Relaxed structures from a DFT study of an N vacancy near the interface of HfO2 on GaN(0001)

They can include metastable forms and reference structures, such as a clean host or a free molecule. Learned potentials proposed many of the starting structures, and made any amorphous part.

A periodic cell (Ga75H4Hf36N74O73, charge -4, net moment 1 μB), relaxed in r2SCAN:
262
Lattice="11.4785 0 0 -0.4415 11.47 0 0.3635 -0.1144 23.3649" pbc="T T T"
N 8.939 2.556 0.04
N 4.935 6.287 0.036
N 1.823 7.008 0.041
N 6.722 0.375 0.086
N 5.805 3.282 0.069
N 2.607 3.887 0.1
N 10.978 4.692 0.08
N 10.243 7.853 0.085
N 1.001 10.229 0.09
N 0.554 1.532 0.159
N 8.023 5.59 0.246
N 7.001 8.587 0.185
N 4.184 9.304 0.162
N 3.675 0.918 0.34
N 9.318 10.884 0.329
Ga 4.382 4.488 0.697
Ga 1.306 5.224 0.671
Ga 0.571 8.398 0.668
Ga 8.805 9.041 0.731
Ga 2.806 10.538 0.739
Ga 8.48 0.803 0.785
Ga 10.732 2.876 0.771
Ga 7.558 3.74 0.774
Ga 9.852 6.075 0.797
Ga 3.557 7.534 0.777
Ga 5.848 10.025 0.828
Ga 5.392 1.554 0.89
Ga 2.248 2.151 0.858
Ga 6.632 6.816 0.916
Ga -0.345 11.333 0.98
N 7.582 3.767 2.744
N 4.453 4.52 2.692
N 1.358 5.25 2.659
N 9.782 6.049 2.74
N 3.608 7.569 2.709
N 0.521 8.345 2.651
N 8.882 9.092 2.714
N 2.744 10.616 2.724
N 8.475 0.716 2.756
N 5.381 1.488 2.812
N 2.264 2.195 2.805
N 10.68 2.952 2.752
N 6.673 6.809 2.822
N 5.839 9.926 2.784
N -0.376 11.364 2.869
Ga 1.823 7.034 3.296
Ga 6.718 0.219 3.44
Ga 3.601 0.925 3.409
Ga 8.913 2.49 3.415
Ga 5.799 3.29 3.396
Ga 2.687 4.011 3.37
Ga 11.102 4.758 3.379
Ga 8.029 5.546 3.424
Ga 4.887 6.289 3.403
Ga 10.237 7.843 3.361
Ga 7.14 8.613 3.424
Ga 4.06 9.356 3.377
Ga 0.993 10.083 3.405
Ga 9.318 10.859 3.429
Ga 0.505 1.695 3.462
N 1.873 7.013 5.195
N 5.803 3.27 5.345
N 2.702 4.015 5.33
N 11.089 4.769 5.34
N 4.915 6.31 5.344
N 10.216 7.825 5.295
N 4.055 9.361 5.328
N 0.974 10.11 5.327
N 6.713 0.192 5.38
N 3.606 0.953 5.35
N 0.498 1.703 5.405
N 8.905 2.477 5.377
N 8.007 5.546 5.368
N 7.147 8.601 5.38
N 9.342 10.865 5.382
Ga 8.483 0.679 6.034
Ga 5.374 1.47 5.976
Ga 2.277 2.235 5.992
Ga 10.674 3.004 6.044
Ga 7.574 3.761 6.002
Ga 4.459 4.539 5.985
Ga 1.377 5.321 6.001
Ga 9.787 6.067 6.022
Ga 6.667 6.821 6.019
Ga 3.552 7.581 5.989
Ga 0.552 8.27 6.032
Ga 5.805 9.865 6.013
Ga 2.721 10.625 6.004
Ga -0.345 11.351 6.024
Ga 8.937 9.069 6.053
N 5.41 1.484 7.913
N 2.277 2.273 7.942
N 4.459 4.554 7.934
N 1.337 5.362 7.946
N 3.501 7.624 7.922
N 2.811 10.739 7.932
N 8.498 0.654 7.987
N 10.675 2.99 8.015
N 7.552 3.729 7.951
N 9.666 5.963 7.969
N 6.621 6.833 7.983
N 8.963 9.048 8.02
N 5.817 9.869 7.961
N 11.16 11.345 7.982
Ga 1.204 7.64 8.256
Ga 3.639 1.019 8.543
Ga 5.773 3.261 8.544
Ga 2.663 4.108 8.544
Ga 6.696 0.177 8.585
Ga 0.54 1.682 8.6
Ga 8.894 2.46 8.58
Ga 11.098 4.846 8.633
Ga 7.931 5.532 8.594
Ga 4.786 6.372 8.585
Ga 7.15 8.615 8.632
Ga 4.006 9.357 8.582
Ga 1.085 10.04 8.632
Ga 9.407 10.836 8.667
Ga 10.286 7.687 8.755
N 6.68 0.191 10.539
N 3.634 0.998 10.476
N 5.772 3.248 10.479
N 2.728 4.042 10.501
N 0.54 1.756 10.585
N 8.869 2.467 10.556
N 7.914 5.558 10.555
N 4.801 6.363 10.579
N 7.07 8.669 10.588
N 3.985 9.396 10.568
N 0.899 10.236 10.608
N 9.359 10.912 10.644
N 11.059 4.845 10.685
N 10.061 7.851 10.78
Ga 2.352 2.258 11.112
Ga 10.65 3.019 11.073
Ga 7.514 3.752 11.064
Ga 6.605 6.888 11.118
Ga 0.389 8.449 11.147
Ga 2.675 10.711 11.115
Ga 8.428 0.659 11.168
Ga 5.378 1.479 11.175
Ga 4.488 4.534 11.154
Ga 1.425 5.247 11.226
Ga 11.551 -0.016 11.318
Ga 3.491 7.66 11.26
Ga 5.732 9.926 11.261
Ga 9.63 6.081 11.374
N 1.685 7.089 11.387
Ga 8.801 9.152 11.419
O 10.613 2.832 12.948
O 7.538 3.649 12.938
O 2.534 11.011 12.913
O 5.396 1.277 12.986
O 2.532 2.31 13.006
O 4.885 4.287 12.978
O 6.423 6.943 12.973
H 8.675 9.352 12.962
O 8.339 0.662 13.096
O 2.156 5.13 13.06
O 0.521 8.742 13.113
O 5.681 9.966 13.136
O 0.312 0.137 13.2
O 9.076 6.104 13.155
O 3.469 7.986 13.203
Hf 1.595 7.085 13.722
Hf 0.75 1.986 13.98
Hf 8.85 2.499 13.953
Hf 6.586 5.163 14.073
Hf 3.918 0.847 14.177
Hf 5.207 8.076 14.221
Hf 3.486 4.44 14.433
Hf 1.231 10.206 14.369
O 11.467 6.028 14.617
Hf 6.888 11.137 14.595
O 4.812 6.091 14.661
O 6.86 9.075 15.004
O 8.93 4.148 15.123
Hf 9.486 6.229 15.062
O 1.891 0.874 15.197
O 1.539 3.441 15.224
O 3.086 10.517 15.237
O 10.47 1.935 15.423
O 2.457 6.02 15.396
O 7.733 1.715 15.499
O 4.035 2.555 15.476
O 1.481 8.314 15.479
O 5.586 0.416 15.556
O 7.483 6.39 15.602
O 6.076 4.144 15.757
O -0.138 10.221 15.842
O 8.568 10.799 15.876
O 4.348 8.469 16.144
O 9.724 8.003 16.24
Hf 0.762 5.022 16.266
Hf 10.727 0.246 16.679
Hf 6.028 2.268 16.682
Hf 7.871 8.935 16.682
O 10.095 5.308 16.867
Hf 4.221 10.473 16.89
Hf 2.525 2.263 17.031
Hf 9.431 3.24 16.979
Hf 2.993 7.249 16.954
Hf 0.03 8.653 17.185
O 6.267 10.214 17.18
O 2.511 4.411 17.29
O 4.726 5.956 17.289
Hf 6.755 5.514 17.422
O 0.756 6.648 17.513
O 0.855 1.236 17.555
O 7.566 3.483 17.589
O 11.508 3.682 17.627
O 3.549 0.574 17.737
O 6.949 7.56 17.919
O 2.069 8.987 17.881
O 9.832 1.496 18.071
O 4.467 2.897 18.093
O 10.649 10.262 18.217
O 6.1 0.957 18.342
Hf 3.883 4.816 18.717
O 8.225 9.656 18.685
O 8.533 5.847 18.77
Hf 10.642 5.662 18.909
O 4.444 9.877 18.876
O 3.087 6.805 19.013
O 10.438 7.698 19.125
Hf 11.567 2.315 19.185
O 5.917 4.92 19.245
Hf 6.388 10.625 19.198
O 2.191 2.705 19.272
Hf 4.291 1.25 19.635
O 10.052 3.751 19.576
Hf 8.006 7.59 19.676
Hf 2.878 8.977 19.744
Hf 9.649 10.571 19.965
O 1.16 5.191 20.237
O 11.447 0.628 20.31
O 6.455 8.947 20.429
O 2.391 10.78 20.407
O 8.359 0.254 20.462
O 5.537 2.587 20.69
O 5.702 0.144 20.759
O 3.853 4.755 20.835
O 1.278 8.007 20.778
O 9.034 8.821 20.997
O 10.073 5.945 21.067
O 6.955 6.485 21.135
O 3.975 7.875 21.133
Hf 6.121 4.495 21.161
Hf 2.47 6.414 21.226
O 11.667 2.926 21.261
O 7.907 3.498 21.263
Hf 10.812 7.922 21.312
O 11.132 9.961 21.295
O 2.932 1.596 21.356
Hf 2.121 3.506 21.354
Hf 7.065 1.418 21.541
Hf 1.459 0.032 21.643
Hf 9.96 3.965 21.624
Hf 5.78 8.008 22.002
H 8.267 5.719 22.622
H 4.012 0.933 22.69
H 9.799 10.76 22.684

A periodic cell (Ga75H4Hf36N74O73, charge -3), relaxed in r2SCAN:
262
Lattice="11.4785 0 0 -0.4415 11.47 0 0.3635 -0.1144 23.3649" pbc="T T T"
N 6.727 0.397 0.078
N 8.948 2.571 0.053
N 5.796 3.324 0.065
N 2.582 3.942 0.072
N 10.978 4.701 0.112
N 4.924 6.332 0.05
N 1.844 7.001 0.086
N 10.252 7.855 0.073
N 1.005 10.234 0.086
N 0.57 1.557 0.155
N 8.019 5.609 0.246
N 7.008 8.612 0.185
N 4.184 9.328 0.168
N 3.676 0.951 0.342
N 9.33 10.904 0.311
Ga 4.385 4.528 0.699
Ga 0.563 8.41 0.677
Ga 8.82 9.058 0.72
Ga 2.809 10.566 0.746
Ga 8.487 0.818 0.789
Ga 10.735 2.883 0.8
Ga 7.556 3.759 0.776
Ga 1.27 5.229 0.754
Ga 9.844 6.088 0.809
Ga 3.58 7.574 0.826
Ga 5.851 10.052 0.837
Ga 5.399 1.585 0.881
Ga 2.247 2.173 0.873
Ga 6.64 6.836 0.924
Ga -0.335 11.356 0.974
N 7.581 3.784 2.743
N 4.447 4.544 2.69
N 1.356 5.268 2.695
N 9.781 6.065 2.747
N 3.608 7.595 2.739
N 0.522 8.361 2.652
N 8.886 9.11 2.703
N 2.743 10.637 2.723
N 8.477 0.731 2.752
N 5.384 1.508 2.803
N 2.268 2.224 2.805
N 10.681 2.966 2.767
N 6.673 6.828 2.824
N 5.84 9.946 2.785
N -0.373 11.384 2.861
Ga 1.821 7.06 3.32
Ga 6.72 0.239 3.44
Ga 3.607 0.946 3.409
Ga 8.91 2.504 3.42
Ga 5.797 3.309 3.396
Ga 2.694 4.03 3.393
Ga 11.091 4.772 3.402
Ga 8.026 5.562 3.43
Ga 4.89 6.308 3.416
Ga 10.235 7.861 3.367
Ga 7.145 8.634 3.425
Ga 4.063 9.385 3.392
Ga 0.993 10.102 3.408
Ga 9.321 10.875 3.427
Ga 0.508 1.71 3.47
N 1.868 7.031 5.21
N 3.604 0.969 5.346
N 5.799 3.286 5.341
N 2.7 4.03 5.341
N 4.913 6.325 5.349
N 10.214 7.841 5.297
N 4.053 9.379 5.334
N 0.973 10.125 5.326
N 6.711 0.208 5.377
N 0.499 1.716 5.406
N 8.902 2.49 5.377
N 11.086 4.782 5.351
N 8.004 5.56 5.369
N 7.146 8.617 5.377
N 9.342 10.88 5.378
Ga 8.481 0.691 6.033
Ga 5.372 1.484 5.975
Ga 2.277 2.248 5.997
Ga 10.671 3.014 6.048
Ga 7.571 3.774 6.002
Ga 4.459 4.554 5.991
Ga 1.374 5.337 6.011
Ga 9.782 6.083 6.026
Ga 6.666 6.838 6.02
Ga 3.551 7.597 5.995
Ga 0.546 8.289 6.046
Ga 5.805 9.88 6.015
Ga 2.719 10.642 6.007
Ga 11.131 11.364 6.026
Ga 8.935 9.085 6.053
N 5.405 1.492 7.909
N 2.274 2.282 7.943
N 7.548 3.738 7.948
N 4.455 4.565 7.935
N 3.493 7.635 7.924
N 2.807 10.75 7.933
N 8.493 0.662 7.986
N 10.672 2.997 8.015
N 1.333 5.375 7.951
N 9.661 5.974 7.968
N 6.615 6.846 7.981
N 8.957 9.059 8.017
N 5.813 9.878 7.96
N 11.156 11.355 7.981
Ga 1.206 7.645 8.268
Ga 3.635 1.029 8.543
Ga 5.769 3.269 8.536
Ga 2.659 4.116 8.543
Ga 6.69 0.185 8.581
Ga 0.538 1.689 8.6
Ga 8.89 2.467 8.576
Ga 11.091 4.853 8.628
Ga 7.924 5.542 8.585
Ga 4.781 6.384 8.583
Ga 7.146 8.625 8.632
Ga 4.002 9.367 8.582
Ga 1.081 10.049 8.626
Ga 10.281 7.698 8.747
Ga 9.403 10.844 8.664
N 6.67 0.195 10.535
N 3.628 1.006 10.476
N 5.763 3.252 10.469
N 2.72 4.047 10.498
N 7.903 5.565 10.543
N 0.538 1.76 10.586
N 8.864 2.47 10.555
N 4.792 6.371 10.574
N 7.064 8.675 10.589
N 3.978 9.399 10.568
N 0.893 10.239 10.603
N 9.354 10.915 10.64
N 11.048 4.848 10.673
N 10.054 7.859 10.769
Ga 7.505 3.759 11.043
Ga 2.349 2.265 11.116
Ga 10.647 3.023 11.064
Ga 4.481 4.54 11.136
Ga 6.596 6.893 11.111
Ga 0.385 8.449 11.129
Ga 2.669 10.717 11.104
Ga 8.42 0.659 11.153
Ga 5.373 1.487 11.17
Ga 1.411 5.249 11.21
Ga 11.546 -0.013 11.309
Ga 9.621 6.087 11.347
Ga 3.479 7.663 11.255
Ga 5.724 9.93 11.259
N 1.676 7.087 11.39
Ga 8.796 9.156 11.417
O 10.613 2.832 12.94
O 7.508 3.639 12.915
O 2.526 11.019 12.903
O 5.392 1.285 12.983
O 2.534 2.327 13.018
O 4.863 4.284 12.963
O 6.399 6.935 12.969
H 8.669 9.355 12.962
O 8.322 0.648 13.088
O 2.111 5.115 13.055
O 9.058 6.11 13.123
O 0.51 8.736 13.106
O 5.671 9.966 13.136
O 0.313 0.133 13.195
O 3.446 7.982 13.207
Hf 1.57 7.072 13.716
Hf 8.837 2.493 13.902
Hf 0.743 1.975 13.978
Hf 6.554 5.15 14.052
Hf 3.918 0.841 14.167
Hf 5.184 8.059 14.216
Hf 1.23 10.197 14.348
Hf 3.448 4.419 14.402
O 11.44 6.017 14.626
Hf 6.884 11.116 14.581
O 4.78 6.075 14.656
Hf 9.452 6.222 15.024
O 6.844 9.06 14.994
O 8.909 4.139 15.064
O 1.894 0.864 15.195
O 3.094 10.495 15.217
O 1.524 3.421 15.251
O 10.465 1.909 15.396
O 2.425 5.986 15.397
O 5.595 0.411 15.547
O 7.758 1.737 15.513
O 4.03 2.549 15.474
O 1.463 8.294 15.473
O 7.452 6.383 15.591
O 6.062 4.136 15.745
O -0.144 10.213 15.818
O 8.562 10.78 15.873
O 9.709 7.988 16.226
O 4.334 8.435 16.157
Hf 0.72 5.007 16.277
Hf 10.721 0.23 16.665
Hf 6.02 2.266 16.659
Hf 7.86 8.909 16.664
O 9.995 5.286 16.834
Hf 9.379 3.184 16.904
Hf 2.98 7.202 16.95
Hf 4.221 10.45 16.867
Hf 2.526 2.258 17.016
Hf 0.022 8.633 17.142
O 6.263 10.2 17.169
O 2.456 4.404 17.338
O 4.678 5.903 17.293
Hf 6.699 5.5 17.4
O 0.699 6.623 17.521
O 0.85 1.253 17.555
O 7.544 3.486 17.581
O 11.413 3.688 17.634
O 3.556 0.562 17.718
O 6.934 7.545 17.91
O 2.058 8.952 17.859
O 9.816 1.479 18.052
O 4.455 2.886 18.092
O 10.656 10.241 18.198
O 6.12 0.957 18.332
O 8.226 9.63 18.676
Hf 3.842 4.793 18.767
Hf 10.441 5.637 18.845
O 8.455 5.816 18.791
O 4.441 9.888 18.868
O 3.074 6.773 19.033
O 10.378 7.671 19.132
Hf 11.545 2.301 19.183
O 5.884 4.915 19.249
Hf 6.401 10.617 19.18
O 2.17 2.748 19.301
Hf 4.352 1.223 19.59
O 10.07 3.741 19.635
Hf 7.979 7.616 19.683
Hf 2.873 8.96 19.698
Hf 9.663 10.53 19.95
O 11.423 0.608 20.315
O 8.373 0.23 20.445
O 6.468 8.953 20.428
O 2.345 10.723 20.377
O 5.724 0.125 20.744
O 5.561 2.57 20.678
O 1.361 5.14 20.655
O 1.341 7.925 20.811
O 3.901 4.746 20.933
O 9.046 8.8 21.013
O 10.087 5.917 21.065
O 6.951 6.493 21.148
O 4.018 7.926 21.099
Hf 6.157 4.477 21.155
O 11.175 9.9 21.238
O 2.969 1.51 21.315
O 0.223 2.891 21.277
O 7.934 3.477 21.27
Hf 10.836 7.867 21.29
Hf 2.169 3.369 21.392
Hf 2.621 6.466 21.372
Hf 7.095 1.399 21.522
Hf 1.451 -0.029 21.624
Hf 10 3.947 21.666
Hf 5.811 8.033 22.027
H 8.275 5.733 22.621
H 4.011 0.945 22.689
H 9.788 10.791 22.664

A periodic cell (Ga75H4Hf36N74O73, charge -2, net moment 1 μB), relaxed in r2SCAN:
262
Lattice="11.4785 0 0 -0.4415 11.47 0 0.3635 -0.1144 23.3649" pbc="T T T"
N 6.731 0.406 0.075
N 8.958 2.586 0.06
N 5.799 3.346 0.068
N 2.584 3.95 0.086
N 10.983 4.713 0.122
N 4.923 6.349 0.073
N 1.849 7.008 0.104
N 10.261 7.863 0.085
N 1.01 10.24 0.09
N 0.58 1.571 0.159
N 7.018 8.621 0.198
N 4.187 9.335 0.178
N 8.03 5.622 0.262
N 9.337 10.909 0.321
N 3.686 0.959 0.351
Ga 4.39 4.543 0.71
Ga 0.57 8.416 0.694
Ga 8.832 9.062 0.743
Ga 8.493 0.831 0.784
Ga 10.742 2.897 0.807
Ga 7.563 3.774 0.782
Ga 1.274 5.238 0.771
Ga 9.854 6.101 0.832
Ga 3.581 7.585 0.848
Ga 5.856 10.061 0.841
Ga 2.815 10.576 0.756
Ga 5.406 1.603 0.88
Ga 2.258 2.177 0.883
Ga 6.648 6.845 0.937
Ga -0.327 11.369 0.979
N 8.479 0.75 2.747
N 4.462 4.556 2.7
N 1.368 5.279 2.714
N 0.54 8.373 2.674
N 8.909 9.115 2.733
N 2.748 10.645 2.735
N 5.39 1.524 2.806
N 2.281 2.231 2.812
N 10.688 2.988 2.772
N 7.593 3.807 2.751
N 9.801 6.101 2.779
N 6.688 6.841 2.838
N 3.618 7.606 2.761
N 5.845 9.959 2.79
N -0.365 11.399 2.867
Ga 1.833 7.071 3.342
Ga 6.724 0.256 3.438
Ga 3.615 0.95 3.417
Ga 8.916 2.522 3.418
Ga 5.813 3.32 3.401
Ga 2.71 4.035 3.39
Ga 11.099 4.79 3.411
Ga 8.047 5.583 3.444
Ga 4.907 6.319 3.422
Ga 10.273 7.889 3.428
Ga 7.153 8.65 3.426
Ga 4.069 9.398 3.403
Ga 0.996 10.115 3.427
Ga 9.323 10.898 3.424
Ga 0.514 1.73 3.465
N 1.895 7.027 5.241
N 2.728 4.022 5.338
N 0.959 10.148 5.349
N 6.707 0.226 5.374
N 3.607 0.959 5.363
N 0.499 1.753 5.396
N 8.907 2.519 5.376
N 5.823 3.296 5.351
N 11.096 4.811 5.363
N 8.047 5.596 5.391
N 4.944 6.333 5.361
N 10.291 7.9 5.392
N 7.153 8.64 5.374
N 4.051 9.387 5.352
N 9.326 10.92 5.367
Ga 8.468 0.728 6.029
Ga 5.369 1.495 5.979
Ga 2.28 2.243 5.988
Ga 10.669 3.043 6.047
Ga 7.592 3.81 6.008
Ga 4.483 4.559 5.986
Ga 1.398 5.306 5.979
Ga 6.697 6.863 6.021
Ga 3.59 7.598 5.988
Ga 5.808 9.902 6.011
Ga 2.696 10.638 6.028
Ga 11.105 11.414 6.011
Ga 9.823 6.138 6.055
Ga 8.93 9.135 6.057
Ga 0.652 8.321 6.167
N 11.464 0.061 7.948
N 5.344 1.483 7.917
N 2.27 2.249 7.932
N 4.484 4.56 7.927
N 1.381 5.251 7.936
N 3.559 7.599 7.947
N 8.425 0.741 7.98
N 10.646 3.084 8.018
N 7.58 3.821 7.958
N 9.798 6.198 8.014
N 6.659 6.873 7.979
N 8.837 9.173 7.999
N 5.751 9.909 7.957
N 2.602 10.621 7.971
Ga 1.612 7.187 8.356
Ga 3.563 0.942 8.537
Ga 5.796 3.269 8.527
Ga 2.724 4.033 8.541
Ga 6.655 0.21 8.584
Ga 0.51 1.776 8.6
Ga 8.88 2.518 8.586
Ga 11.086 4.902 8.639
Ga 8.027 5.638 8.591
Ga 4.873 6.353 8.589
Ga 7.098 8.667 8.639
Ga 3.97 9.387 8.581
Ga 0.669 10.022 8.567
Ga 9.318 10.933 8.646
Ga 10.346 8.067 8.775
N 6.673 0.21 10.537
N 3.62 1.012 10.467
N 5.792 3.259 10.457
N 2.745 4.047 10.488
N 7.948 5.593 10.548
N 0.907 10.22 10.549
N 0.542 1.781 10.591
N 8.874 2.496 10.567
N 4.853 6.362 10.563
N 1.755 7.142 10.599
N 7.074 8.694 10.601
N 3.999 9.424 10.552
N 9.345 10.946 10.631
N 11.075 4.876 10.674
N 10.098 7.891 10.794
Ga 7.523 3.791 11.048
Ga 5.368 1.499 11.149
Ga 2.352 2.278 11.121
Ga 10.657 3.051 11.078
Ga 4.507 4.539 11.113
Ga 1.449 5.318 11.108
Ga 6.635 6.908 11.129
Ga 0.422 8.455 11.124
Ga 2.667 10.721 11.072
Ga 8.414 0.685 11.164
Ga 3.513 7.662 11.153
Ga 11.553 -0.013 11.263
Ga 9.656 6.119 11.35
Ga 5.729 9.948 11.262
Ga 8.812 9.188 11.418
O 10.589 2.823 12.946
O 7.494 3.666 12.927
O 4.829 4.257 12.944
O 2.508 11.037 12.877
O 5.361 1.31 12.961
O 2.515 2.393 13.027
O 2.078 5.262 12.952
O 6.388 6.933 12.984
O 0.619 8.658 13.038
H 8.673 9.38 12.964
O 8.287 0.637 13.101
O 9.116 6.142 13.13
O 3.378 7.884 13.084
O 5.616 9.954 13.138
O 0.322 0.098 13.157
Hf 8.807 2.485 13.903
Hf 1.54 7.057 13.861
Hf 0.703 1.946 13.975
Hf 6.481 5.141 14.069
Hf 3.919 0.841 14.157
Hf 5.118 8.058 14.17
Hf 3.369 4.371 14.327
Hf 1.233 10.206 14.333
O 4.718 6.051 14.625
Hf 6.883 11.084 14.609
O 11.429 5.995 14.672
Hf 9.428 6.182 15.041
O 6.8 9.015 14.979
O 8.933 4.107 15.082
O 1.884 0.837 15.171
O 1.495 3.422 15.206
O 3.085 10.462 15.181
O 10.464 1.85 15.378
O 2.415 5.925 15.424
O 5.576 0.401 15.537
O 7.76 1.716 15.535
O 3.998 2.552 15.458
O 1.465 8.271 15.492
O 7.435 6.36 15.603
O 6.062 4.118 15.764
O -0.143 10.168 15.807
O 8.551 10.724 15.862
O 4.299 8.398 16.127
O 9.695 7.952 16.242
Hf 0.699 4.957 16.318
Hf 7.824 8.845 16.648
Hf 10.713 0.186 16.664
Hf 6.011 2.245 16.675
Hf 9.365 3.136 16.917
O 9.991 5.251 16.869
Hf 4.207 10.416 16.853
Hf 2.516 2.225 17.023
Hf 2.982 7.152 16.983
O 6.248 10.182 17.138
Hf 0 8.601 17.18
O 4.658 5.865 17.299
O 2.423 4.362 17.371
Hf 6.683 5.47 17.419
O 0.702 6.595 17.529
O 0.851 1.196 17.553
O 7.535 3.459 17.602
O 11.404 3.591 17.595
O 3.556 0.534 17.701
O 6.893 7.52 17.921
O 2.05 8.914 17.869
O 9.806 1.427 18.051
O 4.441 2.855 18.092
O 10.65 10.214 18.2
O 6.115 0.934 18.333
O 8.211 9.597 18.66
Hf 3.829 4.752 18.79
O 8.435 5.813 18.806
O 4.435 9.85 18.846
Hf 10.416 5.636 18.862
O 3.078 6.742 19.052
O 10.402 7.669 19.126
Hf 11.543 2.264 19.187
Hf 6.391 10.59 19.162
O 2.159 2.698 19.311
O 5.871 4.883 19.257
Hf 4.334 1.191 19.602
O 10.079 3.726 19.624
Hf 7.945 7.607 19.698
Hf 2.867 8.941 19.709
Hf 9.652 10.502 19.949
O 11.407 0.583 20.323
O 8.363 0.195 20.432
O 6.455 8.942 20.436
O 2.346 10.721 20.359
O 5.714 0.09 20.734
O 5.553 2.538 20.682
O 1.377 5.114 20.674
O 1.346 7.901 20.824
O 3.905 4.716 20.949
O 9.043 8.774 21.009
O 10.083 5.906 21.065
O 4.015 7.917 21.11
Hf 6.159 4.446 21.167
O 6.93 6.477 21.159
O 11.175 9.88 21.238
O 2.97 1.492 21.329
O 11.689 2.871 21.279
O 7.936 3.446 21.263
Hf 10.839 7.852 21.303
Hf 2.158 3.348 21.422
Hf 2.632 6.446 21.395
Hf 7.09 1.365 21.506
Hf 1.452 -0.047 21.625
Hf 9.998 3.931 21.666
Hf 5.804 8.03 22.048
H 8.295 5.749 22.636
H 4.013 0.949 22.698
H 9.793 10.784 22.674
